Computed values

elementary step MoOF$_4$* → MoF$_4$* + O* on O-covered Mo(110) with 10.7 preadsorbed O atoms per nm², 1.12 nm² cell / r2SCAN+rVV10//rev-vdW-DF2 (remark: the same calculation in rev-vdW-DF2 missed its lab check on clean surfaces' barriers; the layer has a lower arrangement that the search missed; the layer rearranges into a higher form than its reference, and a lower one may exist) / apparent activation energy relative to the gas-phase reactant -1.26 eV / ΔE$_a$,app (covered − clean), with gas-phase reference states 2.81 eV
Si vacancy near the SiO$_2$/Si(111) interface, 4.7 Å into the Si from interface 2, at a site bonded to 4 Si / hybrid DFT (HSE06) (remark: one site in one model; one charge is only metastable; this method missed its lab check) / vertical charge transition level above the Si VBM (charge -1 → -2) 1.52 eV / structural relaxation energy after vertical charging, q = -1 to q = -2 0.19 eV / vertical charge transition level above the Si VBM (charge -2 → -1) 0.93 eV / structural relaxation energy after vertical charging, q = -2 to q = -1 0.40 eV / configuration coordinate displacement ΔQ for the -1/-2 transition 6.4 amu^½ Å